Computed values

A C atom (in C3H5O2; bonded to 2 H and 2 C) of reacted EtCOOH (split into C3H5O2 (on Si) and H (on O)) on dried a-SiO₂ slab with a free OH coverage of 1.4 nm⁻² and strained Si exposed at the surface (surface coverage 0.69 nm⁻²) was studied in r2SCAN+rVV10 (remark: one small patch, and a learned potential made the glass; the surface is metastable, as it has a lower form; other products may be lower), where its bond length C-H equals 1.09 Å, its shortest bond length C-C equals 1.50 Å, its longest bond length C-C equals 1.53 Å and its height above the adsorbate-free surface's top heavy atom equals 2.4 Å.